{"compound": "Fe3AlSi2", "space_group": "P4/mmm", "method": "PBEsol", "remark": "without LO-TO splitting", "ω_max(Γ) [1/cm]": 431}
{"compound": "RuO2", "space_group": "Pa-3", "system": "W substituting for Ru, 1 in 8", "method": "HSE06", "energy of substitution [eV]": -3.21}
{"compound": "Ta2Nb2MoSe10", "space_group": "R3m", "system": "neutral Se-site vacancy (site 8 of 10), 45-atom supercell, referenced to the pure elements", "method": "HSE06+D3(BJ)", "remark": "doubtful: it includes the strain energy of another functional's geometry", "E_f [eV]": 2.79}
{"compound": "Ba3MgY3Se8", "space_group": "R-3m", "system": "neutral Se interstitial, 30-atom simulation cell", "method": "r2SCAN", "density of electronic states g(E) within roughly 0.4 eV on either side of the Fermi level [states/eV per atom]": 0.251}
{"compound": "HfTiN2", "space_group": "C2/m", "method": "PBEsol", "V/N [Å^3/atom]": 10.4}
{"compound": "Ru2Co", "space_group": "P-6m2", "system": "(11-20) slab, 6.6-Å-thick slab", "method": "BLYP", "remark": "doubtful: it includes the strain energy of another functional's geometry", "γ_surf [J/m2]": 2.35}
{"compound": "SrAuZn2Ga", "space_group": "I4mm", "system": "neutral Au-on-Zn antisite, 25-atom simulation cell", "method": "PBEsol", "density of electronic states g(E) within roughly 0.4 eV on either side of the Fermi level [states/eV per atom]": 0.460}
{"compound": "BaCu2O2", "space_group": "I4_1/amd", "method": "MS2", "remark": "doubtful: it includes the strain energy of another functional's geometry", "ΔEf [eV/atom]": -1.40}